DFT results

interstitial H near the interface of amorphous Al2O3 on monolayer MoS2, 0.4 Å into the monolayer MoS2 from interface 2, bonded to 1 S at charge +1, bonded to 1 S at charge -1
functional: HSE06+D3(BJ)
remark: one site in one model
integrated spin density in charge state -1: 0.00 Bohr magnetons
length of the shortest bond formed by the H atom, with S, charge state -1: 1.390 Å
partial charge of the hydrogen atom from intrinsic atomic orbitals, charge state -1: 0.03 e

Ga vacancy with added H near the interface of Al₂O₃ on As-terminated In₀.₅Ga₀.₅As(001), 5.4 Å into the In0.5Ga0.5As from interface 1, the upper As-terminated (001) face of In0.5Ga0.5As against Al2O3
functional: HSE06
remark: one site in one model
integrated spin density in charge state 0: 0.00 Bohr magnetons
length of the shortest bond formed by the H atom, with As, charge state 0: 1.528 Å
partial charge of the hydrogen atom from intrinsic atomic orbitals, charge state 0: 0.02 e

interstitial O near the interface of amorphous Al2O3 on amorphous In3GaZn2O8, 2.4 Å into the amorphous In3GaZn2O8 from interface 1, bonded to 2 Ga + 1 O at charge +2, bonded to 2 Ga + 1 Zn at charge -2
functional: HSE06
remark: one site in one model; the defect moves or rebonds away from this site
integrated spin density in charge state 0: 0.00 Bohr magnetons
length of the shortest bond formed by the O atom, with Ga, charge state 0: 1.794 Å
partial charge of the oxygen atom from intrinsic atomic orbitals, charge state 0: -0.89 e

O vacancy near the interface of SiO₂ on the polar faces of Al₀.₂₅Ga₀.₇₅N, 4.4 Å into the amorphous SiO2 from interface 1, the metal face, (0001), of Al0.25Ga0.75N against SiO2, at a site bonded to 2 Si
functional: HSE06
remark: one site in one model
integrated spin density in charge state +1: 1 Bohr magnetons
R_min(Si-Si) across the vacancy (charge +1): 5.72 Å
maximum Hirshfeld spin moment on a single atom (Si), charge state +1: 0.71 Bohr magnetons

O_i near the SiO₂/4H-SiC interface on the polar c-plane faces, 0.3 Å into the 4H-SiC from interface 1, the Si face, (0001), of 4H-SiC against SiO2, bonded to 1 C + 1 Si at charge 0, bonded to 4 Si at charge -2
functional: HSE06
remark: one site in one model
integrated spin density in charge state 0: 0.00 Bohr magnetons
length of the shortest bond formed by the O atom, with C, charge state 0: 1.437 Å
partial charge of the oxygen atom from intrinsic atomic orbitals, charge state 0: -0.65 e

one Br atom on free-standing monolayer h-BN with a mono-H-terminated tetravacancy (one N and its three neighbours removed, 6 terminated rim atoms), at its deepest site
functional: rev-vdW-DF2 on r2SCAN+rVV10 geometries
net magnetic moment: 1 Bohr magnetons

Zn on Hf's site near the interface of amorphous HfO2 on amorphous InGaZnO4, 1.3 Å into the amorphous HfO2 from interface 2, at a site bonded to 6 O
functional: HSE06
remark: one site in one model
integrated spin density in charge state -1: 1 Bohr magnetons
length of the shortest bond formed by the Zn atom, with O, charge state -1: 1.960 Å
partial charge of the zinc atom from intrinsic atomic orbitals, charge state -1: 1.52 e
maximum Hirshfeld spin moment on a single atom (O), charge state -1: 0.72 Bohr magnetons

N vacancy plus Cl close to the interface between SiO₂ and the (1-100) face of GaN, 0.5 Å into the GaN from interface 1
functional: HSE06
remark: one site in one model
integrated spin density in charge state +2: 0.00 Bohr magnetons
length of the shortest bond formed by the Cl atom, with Ga, charge state +2: 2.269 Å
partial charge of the chlorine atom from intrinsic atomic orbitals, charge state +2: 0.04 e

interfacial In dangling bond backed by two As and one O, with F added, in Al₂O₃ on In-terminated InAs(001), 0.5 Å into the InAs from interface 2, the lower cation-terminated (001) face of InAs against Al2O3
functional: HSE06
remark: one site in one model; the passivant also bonds to other atoms
integrated spin density in charge state 0: 0.00 Bohr magnetons
length of the shortest bond formed by the F atom, with Al, charge state 0: 1.884 Å
partial charge of the fluorine atom from intrinsic atomic orbitals, charge state 0: -0.51 e

near-interface W_In in an a-HfO₂/a-In₃GaZn₂O₈ stack, 0.7 Å into the amorphous In3GaZn2O8 from interface 2, at a site bonded to 6 O
functional: HSE06
remark: one site in one model
integrated spin density in charge state +3: 0.00 Bohr magnetons
length of the shortest bond formed by the W atom, with O, charge state +3: 1.777 Å
partial charge of the tungsten atom from intrinsic atomic orbitals, charge state +3: 2.01 e

near-interfacial F_i defect in an a-Al₂O₃/a-InGaZn₄O₇ stack, 7.0 Å into the amorphous InGaZn4O7 from interface 1, bonded to 1 In + 1 Zn at charge +1, bonded to 1 In + 1 Zn at charge -1
functional: HSE06
remark: one site in one model
integrated spin density in charge state 0: 1 Bohr magnetons
length of the shortest bond formed by the F atom, with Zn, charge state 0: 2.049 Å
partial charge of the fluorine atom from intrinsic atomic orbitals, charge state 0: -0.67 e
maximum Hirshfeld spin moment on a single atom (O), charge state 0: 0.66 Bohr magnetons

aluminum atom replacing selenium in a free-standing InSe monolayer
functional: HSE06
remark: such sites, shapes and spins missed their lab check
total spin moment, charge state 0: 1 Bohr magnetons
minimum Al–Se distance for defect charge 0: 2.49 Å
atomic charge of Al by Bader partitioning, total charge 0: 1.35 e
total spin moment, charge state -1: 0.0 Bohr magnetons
minimum Al–Se distance for defect charge -1: 2.50 Å
atomic charge of Al by Bader partitioning, total charge -1: 1.55 e

O atom in an interstitial position near the boundary between monoclinic HfO₂(001) and amorphous SiO₂, 0.1 Å into the monoclinic HfO2 from interface 1, bonded to 1 O at charge +2, bonded to 2 Si at charge -2
functional: HSE06
remark: one site in one model; its depth differs with its charge
integrated spin density in charge state +1: 1 Bohr magnetons
distance from the O atom to its nearest bonded neighbour, O, charge state +1: 1.323 Å
partial charge of the oxygen atom from intrinsic atomic orbitals, charge state +1: -0.13 e
maximum Hirshfeld spin moment on a single atom (O), charge state +1: 0.71 Bohr magnetons

W_Hf near the interface of monolayer WSe₂ capped with amorphous HfO₂, 1.8 Å into the amorphous HfO2 from interface 1, at a site bonded to 5 O
functional: HSE06+D3(BJ)
remark: one site in one model
integrated spin density in charge state +1: 1 Bohr magnetons
length of the shortest bond formed by the W atom, with O, charge state +1: 1.821 Å
partial charge of the tungsten atom from intrinsic atomic orbitals, charge state +1: 1.79 e
maximum Hirshfeld spin moment on a single atom (W), charge state +1: 0.76 Bohr magnetons

an O vacancy with added S near the interface of amorphous SiO2 on amorphous InGaZnO4 (model 2), 1.3 Å into the amorphous InGaZnO4 from interface 2
functional: HSE06
remark: one site in one model; the passivant doesn't stay bonded at the defect; its depth differs with its charge
integrated spin density in charge state +6: 0.00 Bohr magnetons
length of the shortest bond formed by the S atom, with O, charge state +6: 1.519 Å
partial charge of the sulfur atom from intrinsic atomic orbitals, charge state +6: 1.71 e

near-interfacial O_i defect in an a-Al₂O₃/a-SiO₂ stack, 3.4 Å into the amorphous Al2O3 from interface 1, bonded to 1 O + 1 Si at charge +1, bonded to 2 Si at charge -2
functional: HSE06
remark: one site in one model; its depth differs with its charge
integrated spin density in charge state -1: 1 Bohr magnetons
length of the shortest bond formed by the O atom, with Si, charge state -1: 1.642 Å
partial charge of the oxygen atom from intrinsic atomic orbitals, charge state -1: -0.51 e
maximum Hirshfeld spin moment on a single atom (O), charge state -1: 0.82 Bohr magnetons